Formula, Space group, System, Theory, Remark, Result, measured
Na2SrSnBr6, R3, -, DFT (r2SCAN), -, formation energy per atom -1.78 eV/atom, -
Ca2Rh3Sb, R-3m, -, DFT (LDA), -, density of electronic states g(E) within roughly 0.2 eV on either side of the Fermi level 0.559 states/eV per atom, -
TiIrZnAl, F-43m, -, hybrid DFT (HSE06), -, "calculated direct gap Eg,dir 1.399 eV", -
sodium nitrate, R32, -, DFT-PBEsol, -, lowest q = 0 optical phonon frequency ν_opt (minus sign if imaginary) 39.31 cm-1, -
K2SnHfSe4, P2/m, -, DFT-PBEsol, without LO-TO splitting, highest optical phonon frequency at Γ 181 cm-1, -
Cs2KMoBr4F2, I4/mmm, -, DFT-PBEsol, doubtful: the cell and its end members may not have kept one structure, energy relative to the composition-weighted average of Cs2KMoBr6 and Cs2KMoF6 in their Fm-3m forms 17.70 meV/atom, -
Al2NP, P3m1, -, DFT (LDA), -, formation energy per atom -0.85 eV/atom, -
HfNiP, P-6m2, -, DFT-PBEsol, -, a-axis lattice constant 3.721 Å; unit-cell edge length c 3.528 Å; D_calc 10.53 g/cm³; mean nearest-neighbour distance 2.359 Å, -
PtSnSeS2, C2/m, -0.75% biaxial strain in the (010) plane, r2SCAN+rVV10, -, first-shell S bond distance (max.) 2.438 Å; εzz (z normal to the (010) plane) 0.180 %, -
BeCu2SnSe2S2, C2, -, DFT (LDA), -, average electron effective mass 0.09 m_0, -
FrPtH2, Cmcm, -, DFT-PBEsol, -, density of electronic states g(E) within roughly 0.4 eV on either side of the Fermi level 0.143 states/eV per atom; Hill shear modulus 7.21 GPa; E_Hill 19.31 GPa; highest phonon frequency at q = 0 for the cell used in the calculation 1613 cm-1; ν (Hill average) 0.338; longitudinal sound velocity vl (polycrystalline) 1.952 km/s, -
LiAg2SbS4, I-4, -, DFT (LDA), -, cell volume per atom 21.8 Å3/atom, -
indium bismuthide, P4/nmm, +1.6% biaxial strain in the (001) plane, DFT-PBEsol, -, a-axis lattice constant 4.974 Å; unit-cell edge length c 4.756 Å; D_calc 9.139 g/cm³; mean nearest-neighbour distance 3.141 Å; minimum first-shell distance around In 3.141 Å; first-shell In bond distance (max.) 3.773 Å, "unstrained InBi (tetragonal, P4/nmm): a = 5.014, c = 4.784 Å"
TlVOBr3Cl, P1, -, DFT (LDA), -, formation energy per atom -1.49 eV/atom, -
Mg5PdIn, P4/mmm, -, HISS, -, lowest q = 0 optical phonon frequency ν_opt (minus sign if imaginary) 97.29 cm-1, -
VWS2Te2, P3m1, on the lattice of NbWS2Te2, r2SCAN+rVV10, without LO-TO splitting, highest optical phonon frequency at Γ 379 cm-1, -
B2PSb, I-42d, -, DFT-PBEsol, -, ΘD (elastic) 652.8 K, -
Ti4CN3, Pmmm, -, PET-OMat-S (machine-learned potential), -, cell volume per atom 9.8 Å3/atom, -
SrAuPtSi2, I-4m2, -, PET-OMAD-S (machine-learned potential), -, cell volume per atom 18.6 Å3/atom, -
barium disilicide, P6/mmm, +1% uniaxial strain along [11-20], AM05, -, density of electronic states g(E) within roughly 0.2 eV on either side of the Fermi level 0.582 states/eV per atom; average band velocity magnitude at EF 5.522 10⁵ m/s; strain energy per atom 0.204 meV/atom; uniaxial stress (tension positive) 0.307 GPa, -
TiSiC2, P-4m2, +1.6% uniaxial strain along [100], DFT (r2SCAN), -, lowest q = 0 optical phonon frequency ν_opt (minus sign if imaginary) 274.2 cm-1; directionally averaged lattice thermal conductivity κL at room temperature 99.76 W/m-K; 300 K lattice thermal conductivity (LTC) transverse to the c axis 115.7 W/m-K; lattice contribution to the c-axis thermal conductivity at room temperature 67.95 W/m-K; average κL at room temperature (isotopically pure) 110.6 W/m-K, -
LiTiRuP, F-43m, -, PET-OMat-S+D3(BJ) (machine-learned potential), -, lowest q = 0 optical phonon frequency ν_opt (minus sign if imaginary) 263.4 cm-1, -
Cd4HgS5, I-4, -, DFT-PBEsol, -, formation energy per atom -0.55 eV/atom, -
Pb3SnTe4, C2/m, -, DFT-PBEsol, -, formation energy per atom -0.35 eV/atom, -